Formula  Functional  Remark  Hole barrier from the lower sheet into the upper [eV]
LaOBr on HfSe2  r2SCAN+rVV10 with HSE06 band edges  this method failed a lab check: barrier for holes  2.02
BiOCl on SbI3  r2SCAN+rVV10 with HSE06 band edges  this method failed a lab check: barrier for holes  1.73
GaSe on WS2  r2SCAN+rVV10 with HSE06 band edges  this method failed a lab check: barrier for holes  0.505
WTeS/HfSSe van der Waals heterostructure  r2SCAN+rVV10 with HSE06 band edges  this method failed a lab check: barrier for holes  -0.161
MoSeTe/MoxW1−xS2 (x = 0.75) van der Waals heterostructure  r2SCAN+rVV10 with HSE06 band edges  this method failed a lab check: barrier for holes  -1.10
MoSSe/PtSe2 van der Waals heterostructure  r2SCAN+rVV10 with HSE06 band edges  this method failed a lab check: barrier for holes  -0.212
Bi2Te3/GaS van der Waals heterostructure  r2SCAN+rVV10 with HSE06 band edges  this method failed a lab check: barrier for holes  -1.21
HfSe3/SiH van der Waals heterostructure  r2SCAN+rVV10 with HSE06 band edges  this method failed a lab check: barrier for holes  0.159
MoxW1−xTe2 (x = 0.25)/GaSe van der Waals heterostructure  r2SCAN+rVV10 with HSE06 band edges  this method failed a lab check: barrier for holes  -1.48
BiClTe/TiNBr van der Waals heterostructure  r2SCAN+rVV10 with HSE06 band edges  this method failed a lab check: barrier for holes  -0.976
WSe2/GaSe van der Waals heterostructure  r2SCAN+rVV10 with HSE06 band edges  this method failed a lab check: barrier for holes  -1.09
WSi2N4/HgI2 van der Waals heterostructure  r2SCAN+rVV10 with HSE06 band edges  this method failed a lab check: barrier for holes  -0.785
PtSeS/WS2 van der Waals heterostructure  r2SCAN+rVV10 with HSE06 band edges  this method failed a lab check: barrier for holes  0.838
MoSSe/MoxW1−xS2 (x = 0.25) van der Waals heterostructure  r2SCAN+rVV10 with HSE06 band edges  this method failed a lab check: barrier for holes  -0.355
CaFI/PtTe2 van der Waals heterostructure  r2SCAN+rVV10 with HSE06 band edges  this method failed a lab check: barrier for holes  2.56
PtTeSe/MoSe2 van der Waals heterostructure  r2SCAN+rVV10 with HSE06 band edges  this method failed a lab check: barrier for holes  -0.0405